DFT results

[GGA-PBEsol] wurtzite CdSe (P63mc): unit-cell parameter a = 4.307 Å, lattice parameter c = 7.030 Å; vs experiment: a = 4.298, c = 7.002 Å (wurtzite, 298 K, X-ray diffraction)
[PBE+D3(BJ)] Pd3P2S8 (P-3m1): unit-cell parameter a = 6.790 Å, lattice parameter c = 7.258 Å; vs experiment: a = 6.836, c = 7.239 Å (trigonal, single crystal)